Calculated properties

Q: What does r²SCAN give for Sc4TiCo5(110) surface (space group #123) (remark: on (110), C next to Co and Sc, H to Co)?
A: The r2SCAN activation energy for dissociation of adsorbed CH4 is 0.62 eV, the ΔE‡_diss from CH4(g) (r²SCAN) is 0.436 eV and the r²SCAN transition state energy for dissociative chemisorption of CH4 is 0.44 eV.

Task: estimate the r²SCAN result for CuAl2-type Ta2Ni(211) surface (remark: on (211), next to Ta).
Answer: r2SCAN activation energy for dissociation of adsorbed CH4 0.59 eV, ΔE‡_diss from CH4(g) (r²SCAN) 0.315 eV, adsorption energy ΔE_ads of CH4 dissociated into neighboring fragments, calculated with r2SCAN -0.75 eV and r²SCAN transition state energy for dissociative chemisorption of CH4 0.31 eV

Q: What does r²SCAN give for Sc6NiTe2(10-10) surface (space group #189) (remark: on (10−10), next to Sc)?
A: The r2SCAN activation energy for dissociation of adsorbed CH4 is 0.59 eV, the ΔE‡_diss from CH4(g) (r²SCAN) is 0.478 eV, the adsorption energy ΔE_ads of CH4 dissociated into neighboring fragments, calculated with r2SCAN is -1.48 eV and the r²SCAN transition state energy for dissociative chemisorption of CH4 is 0.48 eV.

Q: What does r²SCAN give for ordered CdTe0.8S0.2(11-20) surface (space group #160) (remark: on (11−20), C next to Cd, H to Cd and S)?
A: The r2SCAN activation energy for dissociation of adsorbed CH4 is 2.06 eV, the ΔE‡_diss from CH4(g) (r²SCAN) is 1.953 eV and the r²SCAN transition state energy for dissociative chemisorption of CH4 is 1.95 eV.

Q: What does r²SCAN give for the (111) surface of LaRu2B2 (space group Fddd) (remark: on (111), next to Ru)?
A: The r2SCAN activation energy for dissociation of adsorbed CH4 is 0.59 eV, the ΔE‡_diss from CH4(g) (r²SCAN) is 0.391 eV and the r²SCAN transition state energy for dissociative chemisorption of CH4 is 0.39 eV.

Q: What does r²SCAN give for TbSe2(100) surface (space group #14) (remark: on (100), C next to Tb, H to Se)?
A: The r2SCAN activation energy for dissociation of adsorbed CH4 is 2.37 eV, the ΔE‡_diss from CH4(g) (r²SCAN) is 2.279 eV and the r²SCAN transition state energy for dissociative chemisorption of CH4 is 2.28 eV.

Q: What does r²SCAN give for TiCo7(111) surface (space group #225) (remark: on the TiCo3 side of (111), next to Ti)?
A: The r2SCAN activation energy for dissociation of adsorbed CH4 is 0.79 eV, the ΔE‡_diss from CH4(g) (r²SCAN) is 0.587 eV and the r²SCAN transition state energy for dissociative chemisorption of CH4 is 0.59 eV.

Task: estimate the r²SCAN result for SrAuP(10-12) surface (space group #194) (remark: on (10−12), C next to Sr, H to P and Sr).
Answer: r2SCAN activation energy for dissociation of adsorbed CH4 1.49 eV, ΔE‡_diss from CH4(g) (r²SCAN) 1.308 eV and r²SCAN transition state energy for dissociative chemisorption of CH4 1.31 eV

Q: What does r²SCAN give for Ta2Ni5(110) surface (space group #72) (remark: on (110), next to Ni)?
A: The r2SCAN activation energy for dissociation of adsorbed CH4 is 0.75 eV, the ΔE‡_diss from CH4(g) (r²SCAN) is 0.623 eV, the adsorption energy ΔE_ads of CH4 dissociated into neighboring fragments, calculated with r2SCAN is -0.06 eV and the r²SCAN transition state energy for dissociative chemisorption of CH4 is 0.62 eV.

Task: estimate the r²SCAN result for HfZr2Si2(211) surface (space group #127) (remark: on (211), next to Hf and Zr).
Answer: r2SCAN activation energy for dissociation of adsorbed CH4 0.50 eV, ΔE‡_diss from CH4(g) (r²SCAN) 0.01 eV, adsorption energy ΔE_ads of CH4 dissociated into neighboring fragments, calculated with r2SCAN -1.22 eV and r²SCAN transition state energy for dissociative chemisorption of CH4 0.01 eV

Q: What does r²SCAN give for the (0001) surface of Y2PdZn16 (space group R3m) (remark: on the YZn3 side of (0001), C next to Y, H to Y and Zn)?
A: The r2SCAN activation energy for dissociation of adsorbed CH4 is 1.30 eV, the ΔE‡_diss from CH4(g) (r²SCAN) is 1.093 eV and the r²SCAN transition state energy for dissociative chemisorption of CH4 is 1.09 eV.

Task: estimate the r²SCAN result for the (100) surface of Y6Pt2Al (space group Immm) (remark: on (100), next to Y).
Answer: r2SCAN activation energy for dissociation of adsorbed CH4 0.56 eV, ΔE‡_diss from CH4(g) (r²SCAN) 0.392 eV and r²SCAN transition state energy for dissociative chemisorption of CH4 0.39 eV

Q: What does r²SCAN give for the (102) surface plane of tetragonal chalcocite (Cu2S) (remark: on (102), next to Cu)?
A: The r2SCAN activation energy for dissociation of adsorbed CH4 is 1.61 eV, the adsorption energy ΔE_ads of CH4 dissociated into neighboring fragments, calculated with r2SCAN is 1.53 eV and the r²SCAN transition state energy for dissociative chemisorption of CH4 is 1.54 eV.

Task: estimate the r²SCAN result for PrHgTl(11-20) surface (space group #194) (remark: on (11−20), C next to Pr, H to Hg and Pr).
Answer: r2SCAN activation energy for dissociation of adsorbed CH4 1.70 eV, ΔE‡_diss from CH4(g) (r²SCAN) 1.512 eV and r²SCAN transition state energy for dissociative chemisorption of CH4 1.51 eV

Q: What does r²SCAN give for Mg3TiNi2(111) surface (space group #227) (remark: on (111), next to Ti)?
A: The r2SCAN activation energy for dissociation of adsorbed CH4 is 0.57 eV, the ΔE‡_diss from CH4(g) (r²SCAN) is 0.357 eV and the r²SCAN transition state energy for dissociative chemisorption of CH4 is 0.36 eV.

Task: estimate the r²SCAN result for Cs2NiO2(110) surface (space group #139) (remark: on (110), C next to Cs and Ni, H to Cs, Ni and O).
Answer: r2SCAN activation energy for dissociation of adsorbed CH4 1.67 eV, ΔE‡_diss from CH4(g) (r²SCAN) 1.566 eV and r²SCAN transition state energy for dissociative chemisorption of CH4 1.57 eV

Q: What does r²SCAN give for B2 FeRh(110) surface (remark: on (110), next to Rh)?
A: The r2SCAN activation energy for dissociation of adsorbed CH4 is 0.98 eV, the ΔE‡_diss from CH4(g) (r²SCAN) is 0.929 eV and the r²SCAN transition state energy for dissociative chemisorption of CH4 is 0.93 eV.

Q: What does r²SCAN give for the (10-10) surface of YCo3Ni2 (space group P6/mmm) (remark: on the YCo side of (10−10), next to Co)?
A: The r2SCAN activation energy for dissociation of adsorbed CH4 is 0.78 eV, the ΔE‡_diss from CH4(g) (r²SCAN) is 0.643 eV and the r²SCAN transition state energy for dissociative chemisorption of CH4 is 0.64 eV.

Q: What does r²SCAN give for Sc2AuZn16(0001) surface (space group #160) (remark: on the ScZn3 side of (0001), C next to Sc, H to Sc and Zn)?
A: The r2SCAN activation energy for dissociation of adsorbed CH4 is 1.20 eV, the ΔE‡_diss from CH4(g) (r²SCAN) is 1.085 eV and the r²SCAN transition state energy for dissociative chemisorption of CH4 is 1.09 eV.

Q: What does r²SCAN give for Nb3O(10-14) surface (space group #167) (remark: on (10−14), next to Nb)?
A: The r2SCAN activation energy for dissociation of adsorbed CH4 is 0.27 eV, the ΔE‡_diss from CH4(g) (r²SCAN) is 0.056 eV, the adsorption energy ΔE_ads of CH4 dissociated into neighboring fragments, calculated with r2SCAN is -1.27 eV and the r²SCAN transition state energy for dissociative chemisorption of CH4 is 0.06 eV.

Q: What does r²SCAN give for FeB-type YCu(102) surface (remark: on (102), next to Y)?
A: The r2SCAN activation energy for dissociation of adsorbed CH4 is 0.74 eV, the ΔE‡_diss from CH4(g) (r²SCAN) is 0.539 eV, the adsorption energy ΔE_ads of CH4 dissociated into neighboring fragments, calculated with r2SCAN is -1.20 eV and the r²SCAN transition state energy for dissociative chemisorption of CH4 is 0.54 eV.